Computed values

SrIr6B4 (P6/mmm) | r²SCAN | bulk modulus: 231 GPa